Simulation summary

- NiPt2Fe (P4/mmm, no. 123): DFT-PBEsol crystallographic density D_x 15.99 g cm⁻³, mean nearest-neighbour (NN) spacing 2.630 Å, a 2.679 Å, c-axis lattice parameter 7.304 Å, average distance from the Ni site to its 12 nearest neighbors 2.645 Å [experimental value: density = 15.39 g/cm³ (ferronickelplatinum, calculated from X-ray cell), a = 3.871, c = 3.635 Å (ferronickelplatinum)]
- Al9NiRu2Nb4 (P4mm, no. 99): vdW-DF-C09 (remark: doubtful: it includes the strain energy of another functional's geometry) formation energy per atom -0.28 eV per atom
- Ga3PBiSb (P3m1, no. 156): DFT (LDA) computed bandgap energy 0.00 eV
- V4N (Pm-3m, no. 221): SevenNet-0 (machine-learned potential) (remark: without LO-TO splitting) highest Γ-point phonon frequency 529 1/cm
- LuGe (Cmcm), on the lattice of YGe: DFT (r2SCAN) mean nearest-neighbour (NN) spacing 2.849 Å, average distance from the Lu site to its 7 nearest neighbors 3.035 Å
- B2 RhFe: DFT (LDA) Debye temperature Θ_D from the average sound velocity 392.1 K
- Bi2PS (R-3m, no. 166), in the Bi2AsS lattice: SCAN mean Fermi velocity ⟨v_F⟩ 8.171 10⁵ m/s
- CdMn2O4 (Imma): MS1 computed bandgap energy 0.78 eV
- Al2CoPd2MnTi2 (P-4m2, no. 115): hybrid DFT (HSE06) computed bandgap energy 0.00 eV
- Ti5Ir (Cmmm): DFT-PBEsol transverse wave speed c_T in a polycrystalline solid 2.574 km s⁻¹, Debye temperature Θ_D from the average sound velocity 345.3 K
- CH4N2Se (Pmc2_1, no. 26): evGW0@r2SCAN computed bandgap energy 5.65 eV
- ordered In0.375Al0.625P0.125As0.875 (R3m, no. 160): DFT (r2SCAN) volume per atom 24.5 Å³/atom
- Li4In2Al2Se3S5 (P1), -0.5% biaxial strain in the (100) plane: hybrid DFT (HSE06) computed minimum direct energy gap 3.676 eV
- NiPt5GeSi2 (I-4m2, no. 119): PET-OMat-S (machine-learned potential) bulk modulus B_0 177 GPa
- ordered RuAs1.5P0.5 (Pm, no. 6): hybrid DFT (HSE06) computed minimum direct energy gap 1.497 eV, median optical transition energy 4.395 eV
- AlCu2Eu (R-3m, no. 166): SevenNet-l3i5 (machine-learned potential) formation energy per atom -0.26 eV per atom
- MnGa4CuSe8 (R3m, no. 160): DFT (r2SCAN) net spin moment 0.28 μB/atom
- Nb5C4N (R-3m, no. 166): hybrid DFT (HSE06) lowest zone-center optical phonon frequency (negative if imaginary) 102.3 1/cm
- ZnS (P3m1, no. 156), (11-20)-plane biaxial strain: -0.8%: hybrid DFT (HSE06) computed bandgap energy 3.43 eV [experimental value: unstrained ZnS (phase not stated): band gap = 3.6 eV (bulk)]
- Ga2NiCu3Au2 (Amm2, no. 38): hybrid DFT (HSE06) volume per atom 14.0 Å³/atom
- CS2 (P4_2/mnm, no. 136), at 6 GPa: HSE06+D3 lowest zone-center optical phonon frequency (negative if imaginary) 91.30 1/cm
- Ti3Pt4Bi4 (I-42m), +2% biaxial strain in the (100) plane: evGW0@r2SCAN computed minimum direct energy gap 1.083 eV
- Ag3Ru4 (R-3m), +1% biaxial strain in the (0001) plane: DFT (r2SCAN) strain component in the direction normal to (0001) -0.656 %
- alpha-B (R-3m, no. 166), (11-20)-plane biaxial strain: +0.8%: optB88-vdW electron band mass 0.70 m_0 [experimental value: unstrained B (β-rhombohedral, R-3m): electron mass = 4.5 m_e]
- Sn3CaSr2O9 (Pm, no. 6): r2SCAN+D3(BJ) (remark: doubtful: it includes the strain energy of another functional's geometry) formation energy per atom -2.55 eV per atom
- NiTaGe (P-62m, no. 189): DFT (r2SCAN) 589 nm reflectivity 49.83 %, real refractive index (589 nm) 4.145, real refractive index (193 nm) 2.370, extinction coefficient at 193 nm 2.059
- CuGd2O4 (I4/mmm, no. 139): optB86b-vdW+U+SOC density of states within about 0.2 eV of the Fermi energy 0.100 states/eV per atom, maximum local spin moment 6.798 μ_B, maximum absolute m_orb over all atomic sites 0.009 μ_B
- CdInZr4C2 (P-6m2, no. 187): PET-MAD-S 1.6 (machine-learned potential) bulk modulus B_0 104 GPa
- Bi2MgCaRb2 (P-4m2, no. 115): hybrid DFT (HSE06) bulk modulus B_0 18 GPa
- PtCoMnTi (Pmmm, no. 47): DFT (r2SCAN) (remark: doubtful: it relaxed to a cell whose proportions differ from the given one's by over 8%) formation energy per atom -0.60 eV per atom
- Zr3Sr4O10 (I4/mmm, no. 139), +3% [100] uniaxial strain, lateral dimensions fixed: rigid-ion Morse (force field) elastic strain energy 13.07 meV atom⁻¹, σ (uniaxial, tension positive) 8.737 GPa
- Mn3B4 (Immm, no. 71), (100)-plane biaxial strain: -1.6%: DFT (r2SCAN) density of states within about 0.2 eV of the Fermi energy 0.333 states/eV per atom, spin polarisation near the Fermi level -0.89 %, maximum local spin moment 2.381 μ_B [experimental value: unstrained Mn3B4 (orthorhombic, Immm): ordered moment = 0.44 μB (for Mn, 4.2 K, Mn II site)]